Calculated properties

Formula, Symmetry, Case, Theory, Result
Al2Hf5N3, "R-3m, #166", -, r2SCAN+rVV10, work of adhesion to the MgO(001) surface from r2SCAN with the rVV10 van der Waals correction 0.83 J/m²; interfacial energy with MgO(001) (r2SCAN+rVV10) 2.47 J/m²; r2SCAN+rVV10 wetting ratio with MgO(001) 0.20
L12 YAl3, Pm-3m, -, r2SCAN+rVV10, work of adhesion to the MgO(001) surface from r2SCAN with the rVV10 van der Waals correction 1.18 J/m²; r2SCAN+rVV10 wetting ratio with MgO(001) 0.41
rock-salt YBi, Fm-3m, partner: MgO(001), r2SCAN+rVV10, work of adhesion to the MgO(001) surface from r2SCAN with the rVV10 van der Waals correction 0.64 J/m²
ZrNbGa6, "P4/mmm, #123", -, r2SCAN+rVV10, work of adhesion to the MgO(001) surface from r2SCAN with the rVV10 van der Waals correction 0.71 J/m²; interfacial energy with MgO(001) (r2SCAN+rVV10) 2.18 J/m²; r2SCAN+rVV10 wetting ratio with MgO(001) 0.22
La4Ga3Ge, "Pmm2, #25", -, r2SCAN+rVV10, work of adhesion to the MgO(001) surface from r2SCAN with the rVV10 van der Waals correction 0.56 J/m²; r2SCAN+rVV10 wetting ratio with MgO(001) 0.38
CaZrSb, "P4/nmm, #129", -, r2SCAN+rVV10, work of adhesion to the MgO(001) surface from r2SCAN with the rVV10 van der Waals correction 0.59 J/m²
Ti5CuBi3, "P63/mcm, #193", partner: MgO(001), r2SCAN+rVV10, work of adhesion to the MgO(001) surface from r2SCAN with the rVV10 van der Waals correction 0.35 J/m²; r2SCAN+rVV10 wetting ratio with MgO(001) 0.15; interfacial energy with MgO(001) (r2SCAN+rVV10) 2.11 J/m²
ThBC, "P4122, #91", -, r2SCAN+rVV10, work of adhesion to the MgO(001) surface from r2SCAN with the rVV10 van der Waals correction 0.78 J/m²; interfacial energy with MgO(001) (r2SCAN+rVV10) 2.38 J/m²; r2SCAN+rVV10 wetting ratio with MgO(001) 0.21
YAu2Si, Cmcm, -, r2SCAN+rVV10, work of adhesion to the MgO(001) surface from r2SCAN with the rVV10 van der Waals correction 0.91 J/m²; interfacial energy with MgO(001) (r2SCAN+rVV10) 1.89 J/m²; r2SCAN+rVV10 wetting ratio with MgO(001) 0.30